At the MS-B86bl level, CaMgPH (P63mc) shows a hole mass (harmonic mean over directions) of 0.547 m_e.